Simulation summary

C6H10O6 (No. 5), at 6 GPa by rVV10 (remark: doubtful) => electron effective mass m* 5.26 m_e
Cd3HgZn3S7 (No. 160) by LDA => electron effective mass m* 0.12 m_e
Br (No. 64), at 2 GPa by rVV10 => electron effective mass m* 1.16 m_e
Na3CrH6 (No. 12), -0.5% isotropic strain within the (001) plane by r2SCAN => electron effective mass m* 0.82 m_e
GaAlBAs3 (No. 8) by SCAN (remark: doubtful) => electron effective mass m* 0.28 m_e
RbKCu2C4 (No. 115) by LDA => electron effective mass m* 0.44 m_e
C4Br4S3 (P-1), +1.5% biaxial strain in the (010) plane, other dimensions held by HSE06+D3 (remark: doubtful) => electron effective mass m* 1.98 m_e
corundum-type Mg4Ta2O9 (P-3c1), +1.5% biaxial strain in the (0001) plane, other dimensions held by r2SCAN => electron effective mass m* 1.14 m_e
Au2AsPSe8 (P-4) by TM (remark: doubtful: it relaxed to a cell whose proportions differ from the given one's by over 8%) => electron effective mass m* 0.94 m_e
Li2CdGeS4 (No. 121) by PBEsol => electron effective mass m* 0.25 m_e
TeO3 (No. 40) by rev-vdW-DF2 => electron effective mass m* 0.45 m_e
LaYbSe2S (No. 36), +2.25% [010] uniaxial strain, lateral dimensions fixed by r2SCAN => electron effective mass m* 0.56 m_e